Simulation summary

1. Ge₃Si₂C (P3m1, No. 156): PBEsol ΔHf 0.4 eV/atom
2. TiZr, (100) film, about 8 Å thick ({11-20} on the underlying hexagonal axes), with Ga for the outermost Ti: RPBE (remark: doubtful) work function 3.3 eV
3. ordered Si₀.₁₂₅Ge₀.₈₇₅ (R3m, No. 160), neutral germanium vacancy (VGe) (site 1 of 3), biaxially strained by +1.6% in the (111) plane, supercell of 32 atoms, silicon-rich: optB88-vdW (remark: doubtful: it includes the strain energy of another functional's geometry) ΔEf 2.2 eV
4. intermetallic Nb₆SnPb (Pm3̄, No. 200): MACE-MPA-0 (machine-learned potential) bulk modulus B 135 GPa
5. Ga₆PNAs₃Sb (P1, No. 1), germanium dopant on an arsenic site (GeAs) (site 3 of 3), on 1 of 12 sublattice sites: LDA (remark: doubtful: it includes the strain energy of another functional's geometry) substitutional energy 0.9 eV
6. ordered In₀.₈Al₀.₂P (I4̄, No. 82), (100) surface plane, 9.3-Å-thick slab: PBE EA 3.3 eV
7. YSc6N7 (C2/m), S substituting for N (site 4 of 4), 7.14% S: LAK theoretical maximum gap around the Fermi energy 0.687 eV, theoretical ε(lowest unoccupied) − ε(highest occupied) 0.000 eV
8. TiSnS₃Se (P3m1, No. 156), bromine dopant on a selenium site (BrSe), on 1 of 4 sublattice sites: LDA substitutional energy -0.9 eV
9. InAlAsSb (P3m1, No. 156), tellurium dopant on an antimony site (TeSb), on 1 of 9 sublattice sites: MACE-MPA-0 (machine-learned potential) substitutional energy -0.5 eV
10. MgTaNbO6 (P42nm), (100) surface, 7.2 Å film: PBE EA 5.1 eV
11. C11b Hf₂Cu: revPBE electronic DOS in a window of about ±0.2 eV centered on the Fermi energy 0.484 states/eV per atom, mean Fermi velocity ⟨vF⟩ 4.283 10⁵ m/s
12. iridium cobalt cadmium silicide (IrCoCdSi) (P4mm, No. 99), (110) surface plane, 6.0-Å-thick slab: PBEsol theoretical band-gap energy 0.0 eV
13. ordered Mg₀.₅Zn₀.₅O, (001)-oriented slab, approximately 11 Å thick, with Hg on the outermost Zn sites: HSE06 theoretical band-gap energy 0.8 eV
14. GeSiCSn (R3m, No. 160), (112̄0) surface plane, 5.7-Å-thick slab: PBE work function 4.8 eV
15. germanium monoselenide, antimony dopant on a selenium site (SbSe) in a sheet, on 1 of 18 sublattice sites: PBE work function 4.6 eV
16. Sm₂O₂Te (I4/mmm, No. 139): r2SCAN electronic DOS in a window of about ±0.2 eV centered on the Fermi energy 1.180 states/eV per atom, spin polarisation of the electronic states near the Fermi level 90.77 %, maximum spin magnetic moment on a single atom 4.942 μB
17. PtNiSi2 (Pmc21), (010) surface, 5.9 Å film: LDA work function 5.0 eV
18. ordered SnS₁.₅Se₀.₅ (Pmc2₁, No. 26), bismuth dopant on a selenium site (BiSe), on 1 of 4 sublattice sites: LDA (remark: doubtful: it includes the strain energy of another functional's geometry) substitutional energy 1.4 eV
19. hexagonal sodium antimonide (P6₃/mmc, No. 194), (101̄0) surface plane, 9.2-Å-thick slab: HSE06 (remark: doubtful: the step to a band edge, which was taken from another method's bands, may not hold here) work function 3.2 eV
20. titanium iridium oxide (TiIrO₄) (Cmmm, No. 65): SevenNet-l3i5 (machine-learned potential) isotropic shear modulus μ (Hill approximation) 77.49 GPa, VRH Young's modulus 209.3 GPa
21. Zn₂InGaAl₂O₈ (C2/m, No. 12): PBEsol electron band mass 0.27 m_0
22. WMoS₂Se₂ (P6̄m2, No. 187), neutral oxygen interstitial (Oᵢ), 24-atom host supercell: PBE+D3(BJ) largest host-atom relaxation distance 1.388 Å
23. Cd₄TeSe₂S (P4̄2m, No. 111): SevenNet-l3i5 (machine-learned potential) V/N 30 Å3/atom
24. magnesium cadmium zinc oxide (MgCdZnO₃) (P3m1, No. 156), (112̄0) surface plane, 9.4-Å-thick slab: HSE06@PBE ionization potential (IP) 6.4 eV
25. scandium niobium cobalt antimonide (ScNbCo₂Sb₂) (R3m, No. 160): LDA lattice parameter a 4.170 Å, length of lattice vector c 20.39 Å, D_calc 8.098 g cm⁻³, average nearest-neighbor distance 2.501 Å, shortest nearest-neighbor distance 2.421 Å
26. zirconium platinum selenide (ZrPtSe₄) (P3̄m1, No. 164): PBE+D3(BJ) lattice parameter a 3.730 Å, length of lattice vector c 11.08 Å
27. Ge₅Si (Imm2, No. 44), (100) surface plane, film thickness: 8.1 Å, termination: H: r2SCAN theoretical band-gap energy 1.3 eV
28. ordered Hf₀.₅Zr₀.₅C (P6̄m2, No. 187), (112̄0) surface plane, 8.3-Å-thick slab: PBEsol electronic DOS in a window of about ±0.2 eV centered on the Fermi energy 0.380 states/eV per atom
29. Zr₃CN (R3c, No. 161): r2SCAN+D3(BJ)-ATM electronic DOS in a window of about ±0.4 eV centered on the Fermi energy 0.584 states/eV per atom
30. ordered Mg₀.₂₅Zn₀.₇₅O (Cm, No. 8), (010) surface plane, 8.2-Å-thick slab: PBE average nearest-neighbor distance 1.944 Å, extent of the slab's atomic coordinates along the surface normal 6.626 Å, shortest nearest-neighbor distance 1.883 Å
31. W₃MoSe₄Te₄ (Cm, No. 8), antimony dopant on a tellurium site (SbTe) (site 1 of 4), Sb doping level: 12.5%: PBE+D3(BJ) (remark: doubtful: the moment doesn't fit the electron count, so bands are partly filled on this k-mesh) total magnetization of the cell 0.626 μB, maximum spin magnetic moment on a single atom 0.089 μB
32. NaLiNb2O6 (R3): PBE ΔH_mix relative to LiNbO₃ (R3c) and NaNbO₃ (R3c) 15.40 meV atom⁻¹